Calculated properties

B1WC run on Mg5HgS4Se2 (P3m1), -4.5% biaxial strain in the (11-20) plane, other dimensions held finished: computed lowest direct band-gap energy E_dir = 2.351 eV, 50th-percentile optical transition energy = 7.742 eV